{"formula": "α-cristobalite SiO2(101) with 4.9 Cl per nm²", "case": "tricarbonyl(trimethylenemethane)ruthenium adsorbed, 1.63 nm² cell", "xc": "r²SCAN+rVV10", "remark": "not checked against measurements", "molecular adsorption energy (negative if bound) [eV]": -0.48}
{"formula": "clean W(110)", "case": "Mo(CO)6 adsorbed on a full inhibitor layer of butanal (bound by butanal → C4H7O* + ½ H2; 4.0 per nm²), less one molecule per cell,, 1.48 nm² cell", "xc": "rev-vdW-DF2//r²SCAN+rVV10", "remark": "not checked against measurements", "molecular adsorption energy (negative if bound) [eV]": -0.56}
{"formula": "a-Al2O3 (7.2 OH/nm²)", "case": "octylphosphonic acid adsorbed, 2.22 nm² cell", "xc": "HSE06-D3(BJ)//r²SCAN+rVV10", "remark": "not checked against measurements; includes a surface proton's move; one patch of a glass that a learned potential made; the slab has a lower form", "molecular adsorption energy (negative if bound) [eV]": -2.96}
{"formula": "β-Si3N4(0001) with 6.0 OH and 6.0 NH per nm², carrying the product of Mo(CO)6 → Mo(CO)5* + CO", "case": "H2 adsorbed, 1.50 nm² cell", "xc": "ωB97M-V//r²SCAN+rVV10", "remark": "not checked against measurements; the slab has a lower form", "molecular adsorption energy (negative if bound) [eV]": -0.10}
{"formula": "a-HfO2 (6.7 OH/nm²)", "case": "(cyclopentadienyl)tris(dimethylamido)hafnium adsorbed on a full inhibitor layer of butanethiol (bound by BuSH + OH* → C4H9S* + H2O; 3.3 per nm²), 1.19 nm² cell", "xc": "rev-vdW-DF2//r²SCAN+rVV10", "remark": "not checked against measurements; one patch of a glass that a learned potential made", "molecular adsorption energy (negative if bound) [eV]": -0.72}
{"formula": "clean Co(0001)", "case": "tricarbonyl(trimethylenemethane)ruthenium adsorbed on a full inhibitor layer of butanethiol (bound by BuSH → C4H9S* + ½ H2; 6.1 per nm²), less one molecule per cell,, 1.47 nm² cell", "xc": "r²SCAN+rVV10", "remark": "not checked against measurements", "molecular adsorption energy (negative if bound) [eV]": -0.49}
{"formula": "clean Mo(110)", "case": "MoCl5 adsorbed on a full inhibitor layer of HCOOH (bound by HCOOH → CHO2* + ½ H2; 7.2 per nm²), 1.54 nm² cell", "xc": "rev-vdW-DF2//r²SCAN+rVV10", "remark": "not checked against measurements; the adsorbed precursor is ionized, so this holds only at about one per cell", "molecular adsorption energy (negative if bound) [eV]": -1.40}
{"formula": "a-TiO2 (4.1 OH/nm²)", "case": "bis(ethylcyclopentadienyl)ruthenium adsorbed on a full inhibitor layer of (dimethylamino)trimethylsilane (bound by SiMe3(NMe2) + H* → SiC3H9* + C2H7N; 3.4 per nm²), 1.46 nm² cell", "xc": "ωB97M-V//r²SCAN+rVV10", "remark": "not checked against measurements; one patch of a glass that a learned potential made", "molecular adsorption energy (negative if bound) [eV]": -0.86}
{"formula": "clean Ru(0001)", "case": "tetrakis(dimethylamido)hafnium adsorbed on a full inhibitor layer of iodoethane (bound by EtI → C2H4* + I* + ½ H2; 2.5 per nm²), 1.57 nm² cell", "xc": "rev-vdW-DF2//r²SCAN+rVV10", "remark": "not checked against measurements", "molecular adsorption energy (negative if bound) [eV]": -0.81}
{"formula": "clean TiN(100) surface", "case": "tricarbonyl(1,3-cyclohexadiene)ruthenium adsorbed on a full inhibitor layer of butylphosphonic acid (bound by BuPO3H2 → PC4H10O3* + ½ H2; 5.6 per nm²), 1.78 nm² cell", "xc": "rev-vdW-DF2//r²SCAN+rVV10", "remark": "not checked against measurements; its electronic state is in doubt", "molecular adsorption energy (negative if bound) [eV]": -0.32}
{"formula": "4H-SiC(0001) surface with each outermost Si atom capped by a single H", "case": "MoO2Cl2 adsorbed, 0.98 nm² cell", "xc": "ωB97M-V//r²SCAN+rVV10", "remark": "not checked against measurements; on the hexagonally stacked one of this polytype's two terraces", "molecular adsorption energy (negative if bound) [eV]": -0.36}
{"formula": "clean Cu(111)", "case": "tricarbonyl(trimethylenemethane)ruthenium adsorbed on a full inhibitor layer of benzotriazole (bound by benzotriazole → C6H4N3* + ½ H2; 4.7 per nm²), 1.48 nm² cell", "xc": "r²SCAN+rVV10", "remark": "not checked against measurements", "molecular adsorption energy (negative if bound) [eV]": -0.46}
{"formula": "clean Pt(111)", "case": "tetrakis(dimethylamido)hafnium adsorbed on a full inhibitor layer of trimethoxy(propyl)silane (bound by Si(nPr)(OMe)3 → SiC6H15O3* + ½ H2; 1.8 per nm²), 1.67 nm² cell", "xc": "optB88-vdW//r²SCAN+rVV10", "remark": "not checked against measurements", "molecular adsorption energy (negative if bound) [eV]": -1.01}
{"formula": "amorphous MoO3 with 4.1 OH per nm² (a model of molybdenum's native oxide)", "case": "H2O adsorbed on a full inhibitor layer of aniline (bound by aniline + OH* → C6H6N* + H2O; 2.7 per nm²), 1.46 nm² cell", "xc": "HSE06-D3(BJ)//r²SCAN+rVV10", "remark": "r2SCAN+rVV10 missed its lab check on layers' densities and losses; one patch of a glass that a learned potential made", "molecular adsorption energy (negative if bound) [eV]": -0.05}